First-principles data

PET-OMat-S (machine-learned potential) run on Pb2BeS3 (Immm) (remark: without LO-TO splitting) finished: top optical phonon = 292 cm-1
DFT (r2SCAN) run on ThNa2P2 (P-3m1) (remark: without LO-TO splitting) finished: top optical phonon = 268 cm-1
rVV10 run on ordered BCl0.5Br2.5 (Pm), external pressure of 4 GPa (remark: without LO-TO splitting) finished: top optical phonon = 858 cm-1
DFT (PBEsol) run on LiScCaS3 (C2/m) (remark: without LO-TO splitting) finished: top optical phonon = 444 cm-1
DFT (r2SCAN) run on InPdRuCd (F-43m) (remark: without LO-TO splitting) finished: top optical phonon = 182 cm-1
optB88-vdW run on RhZrHf2 (P4/mmm) (remark: without LO-TO splitting) finished: top optical phonon = 184 cm-1
r2SCAN+D3(BJ) run on ScSb3Se4Te2 (Pm) (remark: without LO-TO splitting) finished: top optical phonon = 241 cm-1
DFT (r2SCAN) run on CaRbH3 (Pm-3m) (remark: without LO-TO splitting) finished: top optical phonon = 1125 cm-1
DFT-LDA run on CsSnH (Ama2), +2.25% shear strain between [010] and [100] (remark: without LO-TO splitting) finished: top optical phonon = 1517 cm-1
CHGNet 0.3.0 (machine-learned potential) run on NiCo7Ti4 (P2/m), external pressure of 5 GPa (remark: without LO-TO splitting) finished: top optical phonon = 348 cm-1
PET-MAD-S 1.6 (machine-learned potential) run on NiMnTaTi (F-43m), (001) in-plane biaxial strain of +1%, no out-of-plane cell relaxation (remark: without LO-TO splitting) finished: top optical phonon = 248 cm-1
AM05 run on BiLaMg2O6 (R-3) (remark: without LO-TO splitting) finished: top optical phonon = 582 cm-1
DFT (PBEsol) run on Ba2N2F (C2/c) (remark: without LO-TO splitting) finished: top optical phonon = 1333 cm-1
DFT (r2SCAN) run on LuCsTe2 (R-3m) (remark: without LO-TO splitting) finished: top optical phonon = 142 cm-1
DFT (r2SCAN) run on ordered InAs0.75Sb0.25 (R3m) (remark: without LO-TO splitting) finished: top optical phonon = 219 cm-1
r2SCAN+D3(BJ) run on MoVSSe3 (P3m1) (remark: without LO-TO splitting) finished: top optical phonon = 435 cm-1